{"compound": "tetragonal ordered In0.4Al0.6P0.2As0.8", "space_group": "I-4m2", "system": "Sb_As defect (site 1 of 2), 1 out of 12", "method": "DFT-PBEsol", "substitution energy [eV]": 0.65}
{"compound": "V2AlC MAX phase", "space_group": "P63/mmc", "system": "Cr substituting for V, 1 in 16", "method": "hybrid DFT (HSE06)", "substitution energy [eV]": 2.03}
{"compound": "β-Nb2C", "space_group": "P-31m", "system": "Lu substituting for Nb, 1 in 18", "method": "DFT (r2SCAN)", "substitution energy [eV]": 1.05}
{"compound": "cubic Sc4C3", "space_group": "I-43d", "system": "Ru_Sc defect, 1 out of 16", "method": "DFT (r2SCAN)", "substitution energy [eV]": 2.74}
{"compound": "hexagonal close-packed elemental silver", "system": "In_Ag defect, 1 out of 36", "method": "DFT-PBEsol", "remark": "doubtful", "substitution energy [eV]": -0.59}
{"compound": "Pb5Cd2Se2Te5", "space_group": "Cm", "system": "Sb substituting for Te (site 2 of 5), 1 in 15", "method": "rev-vdW-DF2", "remark": "doubtful: it includes the strain energy of another functional's geometry", "substitution energy [eV]": 1.21}
{"compound": "monoclinic Sc3Zr", "space_group": "C2/m", "system": "Lu_Sc defect (site 1 of 3), 1 out of 24", "method": "r2SCAN+SOC", "remark": "doubtful: it includes the strain energy of another functional's geometry", "substitution energy [eV]": 0.07}
{"compound": "monoclinic Hf3SnO8", "space_group": "P2", "system": "In_Hf defect (site 1 of 3), 1 out of 6", "method": "hybrid DFT (HSE06)", "remark": "doubtful: it includes the strain energy of another functional's geometry", "substitution energy [eV]": 9.07}
{"compound": "Ga5Al2As4Sb3", "space_group": "Cm", "system": "S substituting for As (site 4 of 4), 1 in 12", "method": "DFT-PBEsol", "remark": "doubtful", "substitution energy [eV]": -0.06}
{"compound": "triclinic AuPSe4", "space_group": "P-1", "system": "Te_Se defect (site 3 of 4), 1 out of 24", "method": "PET-OMat-S+D3(BJ) (machine-learned potential)", "substitution energy [eV]": 0.31}
{"compound": "rock salt scandium monosulfide", "system": "B_S defect, 1 out of 16", "method": "DFT-PBEsol", "remark": "doubtful", "substitution energy [eV]": 2.37}
{"compound": "monoclinic Ag2SiTe3", "space_group": "Cm", "system": "Au_Ag defect, 1 out of 12", "method": "WC", "remark": "doubtful: it includes the strain energy of another functional's geometry", "substitution energy [eV]": 0.37}
{"compound": "tetragonal FeIr2Pt", "space_group": "I-4m2", "system": "Co_Fe defect, 1 out of 8", "method": "DFT (r2SCAN)", "substitution energy [eV]": 0.46}
{"compound": "triclinic copper niobate", "space_group": "P-1", "system": "Fe_Cu defect, 1 out of 4", "method": "DFT (r2SCAN)", "remark": "not the ground state", "substitution energy [eV]": -1.63}
{"compound": "Y5Ge3", "space_group": "P63/mcm", "system": "Au substituting for Ge, 1 in 12", "method": "hybrid DFT (HSE06)", "remark": "doubtful: it includes the strain energy of another functional's geometry", "substitution energy [eV]": 1.06}
{"compound": "L12 TiPd3", "system": "Ru_Ti defect, 1 out of 8", "method": "PET-OMat-S (machine-learned potential)", "substitution energy [eV]": 3.46}
{"compound": "kesterite CZGS", "space_group": "I-4", "system": "Cd_Ge defect, 1 out of 4", "method": "hybrid DFT (HSE06)", "remark": "doubtful: it includes the strain energy of another functional's geometry", "substitution energy [eV]": 1.68}
{"compound": "hexagonal niobium diselenide", "space_group": "P63/mmc", "system": "Ru_Nb defect (site 2 of 2), 1 out of 16", "method": "r2SCAN+D3(BJ)", "substitution energy [eV]": 1.10}
{"compound": "YFe2GeP", "space_group": "I4mm", "system": "As substituting for P, 1 in 5", "method": "DFT (LDA)", "remark": "doubtful: it includes the strain energy of another functional's geometry", "substitution energy [eV]": 1.15}
{"compound": "MoReSn2S8", "space_group": "P1", "system": "In substituting for Sn (site 1 of 2), 1 in 6", "method": "DFT (r2SCAN)", "remark": "doubtful: it includes the strain energy of another functional's geometry", "substitution energy [eV]": -0.08}
{"compound": "orthorhombic TaRh6Pt5", "space_group": "Cmmm", "system": "Au_Pt defect (site 2 of 3), 1 out of 15", "method": "DFT-PBEsol", "substitution energy [eV]": 0.83}
{"compound": "Hg2GeSiAs4", "space_group": "I-4", "system": "Ga substituting for Hg (site 1 of 2), 1 in 8", "method": "SOGGA", "remark": "doubtful: it includes the strain energy of another functional's geometry", "substitution energy [eV]": -0.21}
{"compound": "orthorhombic ordered Ga0.25Al0.75Sb", "space_group": "Amm2", "system": "As_Sb defect (next to 4 Al), 1 out of 16", "method": "DFT (r2SCAN)", "substitution energy [eV]": -0.57}
{"compound": "Cd2ZnSe3", "space_group": "P3m1", "system": "Ag substituting for Cd (site 2 of 2), 1 in 8", "method": "MACE-MPA-0 (machine-learned potential)", "substitution energy [eV]": 1.11}
{"compound": "rhombohedral ordered ZnS0.6Te0.4", "space_group": "R3m", "system": "Bi_S defect (site 3 of 3), 1 out of 12", "method": "DFT (LDA)", "remark": "doubtful: it includes the strain energy of another functional's geometry", "substitution energy [eV]": 2.95}
{"compound": "cinnabar (mercuric sulfide)", "system": "Mo_Hg defect, 1 out of 12", "method": "SevenNet-l3i5 (machine-learned potential)", "remark": "doubtful: it includes the strain energy of another functional's geometry", "substitution energy [eV]": 0.62}
{"compound": "monoclinic NaO4I", "space_group": "C2/c", "system": "Mg_Na defect, 1 out of 4", "method": "DFT (r2SCAN)", "substitution energy [eV]": -0.98}
{"compound": "tetragonal Ta2FeB2", "space_group": "P4/mbm", "system": "C_B defect, 1 out of 12", "method": "SevenNet-l3i5 (machine-learned potential)", "substitution energy [eV]": 1.55}
{"compound": "hexagonal ScAuAl", "space_group": "P-62c", "system": "Ag_Au defect (next to 6 Al and 3 Sc), 1 out of 12", "method": "PET-OMAD-S (machine-learned potential)", "substitution energy [eV]": 1.14}
{"compound": "monoclinic Rb2NiAs2", "space_group": "C2/c", "system": "Co_Ni defect, 1 out of 6", "method": "hybrid DFT (HSE06)", "remark": "doubtful: it includes the strain energy of another functional's geometry", "substitution energy [eV]": 0.49}
{"compound": "cubic RuRhZnSn", "space_group": "F-43m", "system": "Ga_Zn defect, 1 out of 8", "method": "PET-OMat-S (machine-learned potential)", "substitution energy [eV]": -0.42}
{"compound": "tetragonal Ba2Cd", "space_group": "I4/mmm", "system": "Al_Cd defect, 1 out of 9", "method": "DFT (r2SCAN)", "substitution energy [eV]": 0.39}